First-principles data

We ran HSE06 on the (001) face of Cu3 La4 Mo1 O12 in P21/m (O-terminated, with La2MoO5 beneath, from the bulk band edges) and found that its CBM depth below vacuum is 3.4 eV. We ran r2SCAN+rVV10 on the (001) surface of KTlBr4 in Pnna (ending in 2 Br over TlBr2, from the bulk band edges) and found that its CBM depth below vacuum is 5.3 eV. We ran HSE06 on the (0001) face of C1 F2 La2 in P-3m1 (F-terminated, with La beneath, from the bulk band edges) and found that its CBM depth below vacuum is 2.3 eV. When the (111) face of Gd1 La7 O12 in I212121 (terminated by 3 O, with 3 O and 3 O beneath, from the bulk band edges) is calculated with HSE06, the CBM depth below vacuum is 1.1 eV. We ran r2SCAN on the (010) face of orthorhombic lithium superoxide (O-terminated, with Li beneath, from the bulk band edges) and found that its CBM depth below vacuum is 5.2 eV. We ran r2SCAN on the (10-10) surface of Sc2O2S in P63/mmc (ending in half a plane of S over ScO, from the bulk band edges) and found that its CBM depth below vacuum is 3.7 eV. We ran r2SCAN on the (110) face of M-LiTa3O8 (O-terminated, with O beneath, from the bulk band edges) and found that its CBM depth below vacuum is 5.4 eV. We ran HSE06 on the (100) face of Ba3 Si4 in P42/mnm (Si-terminated, with 3 Si, Ba and 4 Ba beneath, from the bulk band edges) and found that its CBM depth below vacuum is 3.6 eV. We ran r2SCAN on the (100) face of Co1 Na5 O2 S1 in P4/mmm (Na2S-terminated, with Na3CoO2 beneath, from the bulk band edges) and found that its CBM depth below vacuum is 1.3 eV. When the (100) face of C2H10AlB5N2O10 in Pc (O-terminated, with BO beneath, from the bulk band edges) is calculated with HSE06, the CBM depth below vacuum is 2.4 eV. We ran HSE06 on the (010) face of ordered Mg0.5Zn0.5Se in Pmn21 (ZnSe-terminated, with MgSe beneath, from the bulk band edges) and found that its CBM depth below vacuum is 3.8 eV. We ran HSE06 on the (101) face of C16H20CoN14S2 in P-1 (S-terminated, with H, half a layer of H4N2, 2 C, C2HN and H beneath, from the bulk band edges) and found that its CBM depth below vacuum is 2.3 eV. When the (013) face of Ba1 Co1 O5 Sm2 in Immm (CoO-terminated, with O beneath, from the bulk band edges) is calculated with HSE06 (remark: 4f levels left out), the CBM depth below vacuum is 1.7 eV. When the (100) face of orthorhombic Ni4Nb2O9 in Pbcn (Ni2O2-terminated, with O beneath, from the bulk band edges) is calculated with r2SCAN+U, the CBM depth below vacuum is 3.2 eV. When the (110) surface of Ag2PdP2O7 in C2/c (ending in O (out of 3 O) over O, AgP, O, 2 O (out of 3 O) and P, from the bulk band edges) is calculated with r2SCAN, the CBM depth below vacuum is 5.7 eV. When the (010) face of Cl1 La1 O4 S1 in P21/c (La-terminated, with O beneath, from the bulk band edges) is calculated with r2SCAN, the CBM depth below vacuum is 1.8 eV. When the (010) face of B2 S4 Sn1 in P21/c (S-terminated, with B beneath, from the bulk band edges) is calculated with HSE06, the CBM depth below vacuum is 3.5 eV. When the (111) face of half-Heusler ThRhSb (Sb-terminated, with Rh beneath, from the bulk band edges) is calculated with r2SCAN+rVV10, the CBM depth below vacuum is 4.5 eV. When the (110) surface of BaMo(PO4)2 in P-1 (ending in O over O, from the bulk band edges) is calculated with HSE06, the CBM depth below vacuum is 4.7 eV. When the (0001) face of Ca1 Cr1 O6 Te1 in P-31c (terminated by half a layer of Ca, with 3 O beneath, from the bulk band edges) is calculated with HSE06, the CBM depth below vacuum is 3.2 eV. We ran r2SCAN on the (010) face of Ga1 N1 O2 Zn2 in Cmc21 (Ga1 N1 O2 Zn2-terminated, with Ga1 N1 O2 Zn2 beneath, from the bulk band edges) and found that its CBM depth below vacuum is 4.5 eV. When the (001) face of yttrium polyphosphate in P21/m (YO-terminated, with O and P beneath, from the bulk band edges) is calculated with HSE06, the CBM depth below vacuum is 0.0 eV. When the (01-12) face of F6 Ni1 Rh1 in R-3 (terminated by half a layer of F, with 2 F and NiRh beneath, from the bulk band edges) is calculated with HSE06, the CBM depth below vacuum is 7.8 eV. When the (100) face of O3 V1 in C2/m (O-terminated, with O beneath, from the bulk band edges) is calculated with r2SCAN+rVV10, the CBM depth below vacuum is 6.5 eV.